First-principles data

crystal; symmetry; case; method; result
Gd2Cl3; C2/m; -; DFT (r2SCAN); bulk modulus 28 GPa
Sr3BiO6; R-3; -; Meep, on r2SCAN; "wire-grid extinction ratio at 365 nm 3.7 dB; wire-grid transmittance at 365 nm 84 %"
Fe9Co7; Pm-3m; (2 1 1) facet; DFT (r2SCAN); surface energy 2.94 J/m²
PdSc2O4; I4/mmm; -; Meep, on r2SCAN; "contrast of the mask's dense lines 99.7 %; mask's difference in best focus between two pitches 7.9 nm"
orthorhombic CaBi2Nb2O9; -; (1 1 0) facet; r2SCAN+rVV10; surface energy 1.16 J/m²
HfPd5; Cmmm; -; DFT (r2SCAN); "density 12.64 g/cm³; energy above competing phases -16 meV/atom; cohesive energy 5.12 eV/atom; states at Fermi level 0.29 per eV per atom"
Pt5Cu2Ge; Cmmm; -; Meep, on r2SCAN; "wire-grid extinction ratio at 248 nm 24.5 dB; wire-grid transmittance at 248 nm 44 %"
alpha-Bi2O2(SeO3); Aem2; -; DFT (r2SCAN); net magnetic moment 0.00 μB per atom